Computed values

At the PBE+D3 level, a nanosheet of ordered In₀.₅Ga₀.₅S (P-3m1) (2 layers) shows an ionization energy of 6.02 eV.
According to DFT (PBEsol), the (100) surface of ZrGeO4 (I-4m2) (7.6 Å film) has an ionization energy of 6.67 eV.
At the LDA+U level, a nanosheet of pyrochroite H₂MnO₂ (P-3m1) (1 layer) (remark: not the ground state) shows an ionization energy of 2.62 eV.
At the DFT (PBEsol) level, the neutral Sn_{Se} defect in a sheet of SnSe₂ (under +1.5% of biaxial strain in its plane, 36-atom cell) (remark: doubtful) shows an ionization energy of 5.33 eV.
At the DFT (PBEsol) level, the (11-20) surface plane of rhombohedral CdSnO₃ (8.2 Å film) shows an ionization energy of 6.90 eV.
At the DFT (PBE) level, the (010) surface plane of Al₆AsP₂Sb₃ (Cm) (18.6 Å film) shows an ionization energy of 4.58 eV.
According to PBE+D3(BJ), a sheet of 1T-HfSe2 (P-3m1) (4 layers) has an ionization energy of 5.43 eV.
According to DFT-LDA, the (11-20) surface of ZnSiN2 (R3m) (6.1 Å film) has an ionization energy of 5.88 eV.
According to DFT-LDA, the (100) surface plane of anti-Ruddlesden–Popper Ca₄Bi₂O (4.7 Å film) has an ionization energy of 3.15 eV.
According to HSE06@PBE, the (010) surface plane of ordered Mg₀.₅Zn₀.₅O (Pmmn) (8.5 Å film) has an ionization energy of 6.56 eV.
According to HSE06@PBE, a nanosheet of InGa₂Se₂S has an ionization energy of 6.30 eV.
At the DFT (PBEsol) level, the (110) surface of CuAlTe2 (I-42d) (8.6 Å film) shows an ionization energy of 5.02 eV.
At the LAK level, the (010) surface plane of TlTaS₃ (Pnma) (3.5 Å film) shows an ionization energy of 6.72 eV.
According to WC, a nanosheet of HfSSe (remark: doubtful) has an ionization energy of 5.54 eV.
According to DFT (PBE), the (110) surface plane of zinc-blende CdO (9.0 Å film) has an ionization energy of 5.60 eV.
At the DFT (PBEsol) level, the (001) surface of rutile GeO2 (P42/mnm) (4.4 Å film) shows an ionization energy of 6.81 eV.
At the DFT-LDA level, a nanosheet of ordered W₀.₅Mo₀.₅O₃ (Pm) (2 layers) (remark: doubtful) shows an ionization energy of 7.99 eV.
At the DFT (PBE) level, the (010) surface plane of Y₂Cl₃ (C2/m) (5.8 Å film) shows an ionization energy of 2.96 eV.
At the PBEsol+D3(BJ) level, a nanosheet of ordered InTe₀.₅Se₀.₅ (R3m) (1 layer) (remark: doubtful) shows an ionization energy of 5.34 eV.
At the DFT (PBE) level, the (010) surface plane of Ta₂O₅ (Pmmn) (13.0 Å film) shows an ionization energy of 5.32 eV.
As measured, CdS (phase not stated) has an ionisation energy of 6.7 eV (single crystal, (110) face, 1x1 surface). At the DFT (PBE) level, the (110) surface plane of zinc-blende CdS (F-43m) (10.3 Å film) shows an ionization energy of 5.94 eV.
At the DFT (PBEsol) level, the (11-20) surface plane of MgZn₂S₃ (P3m1) (3.9 Å film) shows an ionization energy of 6.19 eV.
According to revPBE+D3(BJ), the (11-20) surface plane of ordered AlP₀.₅As₀.₅ (R3m) (9.9 Å film) has an ionization energy of 5.38 eV.
At the r2SCAN meta-GGA level, the (100) surface plane of BAl₂P₂As (Imm2) (9.2 Å film) shows an ionization energy of 5.73 eV.